Calculated properties

Q: What does PBEsol give for Y3Cu2Au (P4/mmm)?
A: The cell volume per atom is 20.9 Å3/atom.

Q: What does MS1 give for Ru2AgCu3 (Amm2)?
A: The N(E) within ~0.2 eV of EF is 1.117 states/eV per atom.

Q: What does r2SCAN give for MoCr4Ir (F-43m)?
A: The lattice parameter along the a axis is 6.681 Å.

Task: estimate the OFR2 result for Ta4Nb5 (I4/mmm).
Answer: N(E) within ~0.2 eV of EF 1.446 states/eV per atom

Task: estimate the r2SCAN+SOC result for Hf2Ta5NbC8 (R3m).
Answer: N(E) within ~0.4 eV of EF 0.271 states/eV per atom

Task: estimate the MS-B86bl result for a (001) slab of Fe4Co3 (t_film ≈ 10 Å, surface ∥ parent {100}_cubic, outermost Fe → Cr).
Answer: magnetization M 2.42 μ_B/atom

Task: estimate the HSE06 result for BaTlSb(10-10) (P6_3mc) (12.6 Å thick).
Answer: IP 3.39 eV

Task: estimate the r2SCAN result for Hg6Cd2SeS3Te4 (Pm).
Answer: density ρ 7.076 g/cc, average distance from each atom to its closest neighbor 2.652 Å, lattice parameter along the a axis 7.689 Å, lattice parameter b 4.441 Å, lattice constant c 14.76 Å and cell angle beta (conventional cell) 100.1 deg

Q: What does HSE06 give for TaNbV10 (C2/m)?
A: The formation energy from the elements is 0.03 eV per atom.

Task: estimate the SCAN result for a S-on-I substitution in Bi2Se2ClI (P3m1) (1 out of 4).
Answer: total magnetic moment per cell 1 μB and largest atomic spin magnetic moment 0.254 μB

Q: What does Stillinger-Weber (force field) give for Hg2Zn3Se5 (Imm2)?
A: The cell volume per atom is 24.8 Å3/atom.

Q: What does r2SCAN give for a Ge-on-As substitution in Sn2AsTe (R3m) (1 out of 7)?
A: The N(E) within ~0.4 eV of EF is 0.418 states/eV per atom.

Q: What does AM05 give for a neutral Ta vacancy in a sheet of NiTa2S6 (27-atom host supercell) (remark: doubtful)?
A: The electron work function is 5.09 eV.

Task: estimate the MACE-MPA-0 (machine-learned potential) result for Co2Pd2Ni (I4mm) (remark: without LO-TO splitting).
Answer: highest phonon wavenumber at q = 0 (without LO–TO splitting) 232 1/cm

Q: What does r2SCAN give for a (100) slab of iridium monoboride (ca. 8 Å thick, outermost iridium exchanged for rhodium)?
A: The N(E) within ~0.2 eV of EF is 0.514 states/eV per atom.

Task: estimate the HSE06 result for a P-on-S substitution in AgSbS (Pnma) (1 out of 8).
Answer: calculated max. energy gap near EF 0.337 eV and calculated energy gap between occupied and unoccupied states 0.000 eV